DFT results

With DFT-r2SCAN, we obtain for sulfur replacing carbon at the silicon core of the Lomer edge dislocation in SiC in #216 (Burgers vector 1/2⟨110⟩, line along ⟨110⟩, glide plane (001), core structure: 5/7 ring, one defect per 12.3 Å of line) (remark: this method missed its lab check in Si; may be much too strong, as the cell's other dislocations add to the shear; the crystal between the cell's cores is strongly sheared) a defect–dislocation binding energy for q = +2, positive for attraction of 2.86 eV.

Calculations on Se on N's site at the threading screw (c-type) dislocation in GaN in P63mc (Burgers vector [0001], line along [0001], lowest core structure found, one defect per 10.4 Å of line) with HSE06 on r2SCAN geometries (remark: the same calculation in r2SCAN missed its lab check in Si) yield a defect–dislocation binding energy for q = +1, positive for attraction of 2.20 eV.

With DFT-r2SCAN, we obtain for the antimony vacancy in the core of the 30° Sb-core Shockley partial in AlSb in #216 (Burgers vector 1/6⟨112⟩, line along ⟨110⟩, glide plane (111), core structure: glide set, with its core atoms paired along the line, one defect per 17.5 Å of line) (remark: this method missed its lab check in Si; includes the potential of a charged line, which depends on the cell) a segregation energy to the dislocation with E$_F$ at VBM + 0.14 eV, sign chosen so that positive means attraction of 1.15 eV and a segregation energy to the dislocation with E$_F$ at VBM + 0.78 eV, sign chosen so that positive means attraction of 1.80 eV.

With DFT-PBEsol, we obtain for Pd_W at a ⟨100⟩-type edge dislocation in W in #229 (Burgers vector ⟨100⟩, line along ⟨011⟩, glide plane (011), one defect per 8.9 Å of line) (remark: the same calculation in r2SCAN missed its lab check) a binding energy to the dislocation (positive = attractive) of 1.72 eV.

With DFT-r2SCAN, we obtain for interstitial Li at the In core of the 90° Shockley partial in InP in F-43m (Burgers vector 1/6⟨112⟩, line along ⟨110⟩, glide plane (111), core structure: glide set, with the double-period reconstruction, one defect per 16.7 Å of line) (remark: this method missed its lab check in Si; includes the potential of a charged line, which depends on the cell) a defect–dislocation binding energy for q = +1, positive for attraction of 0.35 eV.

Calculations on Sn substituting for Ga at the Ga core of a 30° Shockley partial in GaAs in #216 (Burgers vector 1/6⟨112⟩, line along ⟨110⟩, glide plane (111), core structure: glide set, with its core atoms paired along the line, one defect per 16.0 Å of line) with HSE06 on r2SCAN geometries (remark: the same calculation in r2SCAN missed its lab check in Si; includes the potential of a charged line, which depends on the cell) yield a segregation energy to the dislocation with E$_F$ at VBM + 0.42 eV, sign chosen so that positive means attraction of 0.64 eV and a segregation energy to the dislocation with E$_F$ at VBM + 1.27 eV, sign chosen so that positive means attraction of 0.64 eV.

With HSE06 on r2SCAN geometries, we obtain for interstitial Ag at the 90° Shockley partial in Ge in Fd-3m (Burgers vector 1/6⟨112⟩, line along ⟨110⟩, glide plane (111), core structure: glide set, with the double-period reconstruction, one defect per 16.1 Å of line) (remark: the same calculation in r2SCAN missed its lab check in Si; an electronic state is unsure) a segregation energy to the dislocation with E$_F$ at VBM + 0.04 eV, sign chosen so that positive means attraction of 0.91 eV and a segregation energy to the dislocation with E$_F$ at VBM + 0.61 eV, sign chosen so that positive means attraction of 1.09 eV.

Calculations on Pt interstitial at the Lomer dislocation in Si in #227 (Burgers vector 1/2⟨110⟩, line along ⟨110⟩, glide plane (001), core structure: 5/7 ring, one defect per 15.4 Å of line) with dielectric-dependent r2SCAN hybrid on r2SCAN geometries (remark: the same calculation in r2SCAN missed its lab check; the crystal between the cell's cores is strongly sheared) yield a defect–dislocation binding energy for q = 0, positive for attraction of 1.50 eV.

Calculations on Y_Al at an a-type edge threading dislocation in AlN in #186 (Burgers vector 1/3⟨11-20⟩, line along [0001], glide plane (1-100), core structure: 4 ring, one defect per 10.0 Å of line) with HSE06 on r2SCAN geometries (remark: the same calculation in r2SCAN missed its lab check in Si; the clean core has a lower form, which was corrected for) yield a segregation energy to the dislocation with E$_F$ at VBM + 0.5 eV, sign chosen so that positive means attraction of 3.57 eV and a segregation energy to the dislocation with E$_F$ at VBM + 3.72 eV, sign chosen so that positive means attraction of 3.57 eV.

With r2SCAN on PBEsol geometries, we obtain for Al_Ta at the 1/2⟨111⟩ screw dislocation in Ta in #229 (Burgers vector 1/2⟨111⟩, line along ⟨111⟩, one defect per 8.5 Å of line) (remark: this method missed its lab check) a binding energy to the dislocation (positive = attractive) of 0.27 eV.

With HSE06 on r2SCAN geometries, we obtain for Zn_i at the As-terminated core of the 90° Shockley partial in AlAs in #216 (Burgers vector 1/6⟨112⟩, line along ⟨110⟩, glide plane (111), core structure: glide set, with the double-period reconstruction, one defect per 16.1 Å of line) (remark: the same calculation in r2SCAN missed its lab check in Si; the core shifts or is rebuilt, so it depends on the defects' spacing; includes the potential of a charged line, which depends on the cell) a segregation energy to the dislocation with E$_F$ at VBM + 0.77 eV, sign chosen so that positive means attraction of 0.87 eV and a segregation energy to the dislocation with E$_F$ at VBM + 1.45 eV, sign chosen so that positive means attraction of 3.27 eV.

Calculations on iron on the zinc sublattice at the Se-core 30° Shockley partial dislocation in ZnSe in #216 (Burgers vector 1/6⟨112⟩, line along ⟨110⟩, glide plane (111), lowest core structure found, one defect per 16.0 Å of line) with HSE06 on r2SCAN geometries (remark: the same calculation in r2SCAN missed its lab check in Si) yield a segregation energy to the dislocation with E$_F$ at VBM + 1.03 eV, sign chosen so that positive means attraction of 0.14 eV and a segregation energy to the dislocation with E$_F$ at VBM + 2.31 eV, sign chosen so that positive means attraction of 0.14 eV.

With DFT-r2SCAN, we obtain for O_i at the B-terminated core of the 90° Shockley partial in BAs in #216 (Burgers vector 1/6⟨112⟩, line along ⟨110⟩, glide plane (111), core structure: glide set, with the double-period reconstruction, one defect per 13.5 Å of line) (remark: this method missed its lab check in Si; the clean dislocation would itself be charged) a defect–dislocation binding energy for q = 0, positive for attraction of 2.34 eV.

With dielectric-dependent r2SCAN hybrid on r2SCAN geometries, we obtain for C interstitial at the interstitial-type Frank partial dislocation in C in #227 (Burgers vector 1/3⟨111⟩, line along ⟨110⟩, fault plane (111), core structure: 5/7 ring, with every atom fourfold, one defect per 10.1 Å of line) (remark: the same calculation in r2SCAN missed its lab check in Si) a defect–dislocation binding energy for q = 0, positive for attraction of 8.12 eV.

With RPBE on PBEsol geometries, we obtain for substitutional Ti (Ag site) at the 1/2⟨110⟩ dislocation of edge character in Ag in #225 (Burgers vector 1/2⟨110⟩, line along ⟨112⟩, glide plane (111), one defect per 9.9 Å of line) (remark: the same calculation in r2SCAN missed its lab check; only the best place tried, as it's hardly bound or is repelled) a binding energy to the dislocation (positive = attractive) of -0.01 eV.